Fm-3m ScSe(100) on Fm-3m LiCl(100), fit 2 was studied in r2SCAN+rVV10 (remark: this method failed a lab check: work of separation), where its work of separation equals 0.271 J/m².
Within r²SCAN, Ta6CoB2 [P-62m, No. 189] is found to have a strain at the best match to ZnO(0001) that keeps its symmetry of 3.2 %, a smallest cell that fits ZnO(0001) within 2% of 118 Å², a strain at the best simple match to ZnO(0001) that keeps its symmetry of 3.2 % and a strain at the best simple match to ZnO(0001) of 3.2 %.
the LiZn(111)/TaON(100) interface was studied in r2SCAN+rVV10 (remark: this method failed a lab check: work of separation), where its work of separation equals 1.38 J/m².
Within r²SCAN, Ti3TaO [Pm-3m, No. 221] is found to have a shear modulus of 84 GPa and a Young's modulus of 217 GPa.
TeO3 [R32] was studied in r2SCAN+rVV10, where its bulk modulus equals 146 GPa.
F-43m NbRuSb(110) on F-43m TiNiSn(110) was studied in r2SCAN+rVV10 with HSE06 band edges, where its valence offset (film less substrate) equals 0.0634 eV and its conduction offset (film less substrate) equals 0.461 eV.
Within r2SCAN+rVV10, the TaN(10-11) (P-62m)/CdCN2(01-12) interface is found to have a shortest distance across of 2.09 Å and an interface dipole of 0.196 eV.
A (102)-oriented surface of Er2OsIr [P4/mmm, No. 123] was studied in r²SCAN, where its surface energy equals 1.82 J/m2.